Compound  Case  Functional  Remark  Broken back-bond count per simulation cell
rearranged bare β-Ga₂O₃(010) after hydrogen adsorption to a coverage of 7.3 nm⁻²  1.37 nm^2 surface supercell  r²SCAN+rVV10  a rebuilt layer, which a real surface needn't reach  14
previously adsorbate-free (110) face of rutile-structure TiO₂ loaded with 7.8 HCl per square nanometer  1.15 nm^2 surface supercell  r²SCAN+rVV10  a rebuilt layer, which a real surface needn't reach; sensitive to the slab's thickness  4
monolayer MoS2, after replacing 2.9 S per nm² by O  1.40 nm² cell  r²SCAN+rVV10  -  0.0
F-exchanged Si(110):H (one H per top Si atom) with 0.8 H per nm² converted to F  1.25 nm^2 surface supercell  r²SCAN+rVV10  -  0.0
clean p(2×2)-reconstructed Ge(100) surface with asymmetric (buckled) dimers after uptake of 4.7 HBr/nm²  1.28 nm^2 surface supercell  r²SCAN+rVV10  a rebuilt layer, which a real surface needn't reach  2
initially bare Al(111), after adsorbing 21.8 H per nm²  0.83 nm² cell  r²SCAN+rVV10  a rebuilt layer, which a real surface needn't reach  23
fluorinated wurtzite ZnO(0001) (5.6 bridging F/nm²) after substitution of 2.8 O/nm² by 2 F each  1.08 nm^2 surface supercell  r²SCAN+rVV10  a rebuilt layer, which a real surface needn't reach; the polar slab has an unscreened field  2
initially bare amorphous HfO2, after replacing 10.0 O per nm² by S  1.20 nm² cell  r²SCAN+rVV10  a rebuilt layer, which a real surface needn't reach; one patch of a glass that a learned potential made; the slab may be too thin  2
AlN(10-10), with one OH on each top Al and one H on each top N, after adsorbing 4.3 HF per nm²  0.93 nm^2 surface supercell  r²SCAN+rVV10  a rebuilt layer, which a real surface needn't reach; the starting surface has a lower form  14
initially bare bixbyite Y₂O₃(111) surface at an adsorbed HF coverage of 1.5 nm⁻²  1.94 nm^2 surface supercell  r²SCAN+rVV10  -  0.0
α-Al₂O₃(0001) (initially bare) at a coverage of 0.7 HF/nm²  1.37 nm^2 surface supercell  r²SCAN+rVV10  -  0.0
fluorinated monoclinic ZrO2(001), with 7.5 bridging F per nm², after adsorbing 0.9 HF per nm²  1.07 nm² cell  r²SCAN+rVV10  -  0.0